Simulation summary

* IrRhAl2 (Fm-3m), (110) surface, 4.2 Å film: DFT-r2SCAN nearest-neighbor distance averaged over all atoms 2.542 Å, film thickness t from the outermost nuclear positions 2.140 Å, separation of the closest pair of atoms 2.533 Å
* Mg2SeI2 (P-3m1), two-dimensional crystal, layer number N = 1: HSE06+D3 nearest-neighbor distance averaged over all atoms 2.818 Å, thickness d from the bottommost to the topmost atom 6.500 Å, lattice constant a 4.005 Å
* L12 Pt3In (311) surface (Pm-3m), t_film = 6.0 Å: DFT-r2SCAN nearest-neighbor distance averaged over all atoms 2.703 Å, film thickness t from the outermost nuclear positions 4.912 Å, separation of the closest pair of atoms 2.658 Å
* Sr3Cu2In4 (110) surface (C2/m), t_film = 17.2 Å: DFT-r2SCAN nearest-neighbor distance averaged over all atoms 2.889 Å, film thickness t from the outermost nuclear positions 15.49 Å, separation of the closest pair of atoms 2.650 Å
* WFe5Al4 (101) surface (P4/mmm), t_film = 8.5 Å: DFT-PBEsol nearest-neighbor distance averaged over all atoms 2.426 Å, film thickness t from the outermost nuclear positions 7.772 Å, separation of the closest pair of atoms 2.386 Å
* SrMgAg, (100) thin film, thickness ≈ 9 Å, indices referred to the ordered cell, Hg substituted for the outermost Ag: DFT-PBEsol nearest-neighbor distance averaged over all atoms 2.997 Å, thickness d from the bottommost to the topmost atom 6.788 Å, nearest-neighbour distance from a substitution site to the rest of the slab 2.886 Å
* LaTaO4 (I41/a), (101) surface, 4.9 Å film: DFT-r2SCAN nearest-neighbor distance averaged over all atoms 1.923 Å, film thickness t from the outermost nuclear positions 4.548 Å, separation of the closest pair of atoms 1.834 Å
* MgZnO2 (010) surface (Pmc21), t_film = 16.8 Å: DFT-r2SCAN nearest-neighbor distance averaged over all atoms 1.941 Å, film thickness t from the outermost nuclear positions 14.94 Å, separation of the closest pair of atoms 1.879 Å
* VIr3In2 (110) surface (P4/mmm), t_film = 4.1 Å: DFT-r2SCAN nearest-neighbor distance averaged over all atoms 2.574 Å, film thickness t from the outermost nuclear positions 2.511 Å, separation of the closest pair of atoms 2.435 Å
* LaZnSi (110) surface (I41md), t_film = 6.0 Å: DFT-r2SCAN nearest-neighbor distance averaged over all atoms 2.597 Å, film thickness t from the outermost nuclear positions 4.406 Å, separation of the closest pair of atoms 2.324 Å
* Au3Cu7 (100) surface (C2/m), t_film = 6.6 Å: DFT-r2SCAN nearest-neighbor distance averaged over all atoms 2.577 Å, film thickness t from the outermost nuclear positions 5.179 Å, separation of the closest pair of atoms 2.552 Å
* potassium peroxide (110) surface (Cmce), t_film = 7.2 Å: DFT-HSE06 nearest-neighbor distance averaged over all atoms 2.028 Å, film thickness t from the outermost nuclear positions 5.802 Å, separation of the closest pair of atoms 1.485 Å
* LiNbWO6 (P-421m), (100) surface, 4.7 Å film: DFT-PBEsol nearest-neighbor distance averaged over all atoms 1.806 Å, film thickness t from the outermost nuclear positions 5.038 Å, separation of the closest pair of atoms 1.753 Å
* CdHg4S5 (Cm), (010) surface, 6.2 Å film: DFT-HSE06 nearest-neighbor distance averaged over all atoms 2.491 Å, film thickness t from the outermost nuclear positions 4.445 Å, separation of the closest pair of atoms 2.453 Å
* La2Ni3Si2 (001) surface (C2/m), t_film = 11.9 Å: DFT-r2SCAN nearest-neighbor distance averaged over all atoms 2.495 Å, film thickness t from the outermost nuclear positions 10.52 Å, separation of the closest pair of atoms 2.234 Å
* IrRh2Pt (11-20) surface (R-3m), t_film = 6.8 Å: DFT-r2SCAN nearest-neighbor distance averaged over all atoms 2.588 Å, film thickness t from the outermost nuclear positions 5.270 Å, separation of the closest pair of atoms 2.537 Å